formula & space group & theory & result \\
\hline
MoTiSi & Pnma & DFT-r2SCAN & bulk modulus K 195 GPa \\
Cs$_2$ZrAs$_2$O$_8$ & P-3 & DFT-r2SCAN & magnitude of the Zr quadrupole coupling constant 7.91 MHz; highest pure quadrupole resonance frequency of zirconium 2.37 MHz; electric field gradient V$_{zz}$ at As -5.97 ×10²¹ V/m²; EFG asymmetry parameter η at the As site 0.00; magnitude of the As quadrupole coupling constant 44.9 MHz; highest pure quadrupole resonance frequency of arsenic 22.5 MHz \\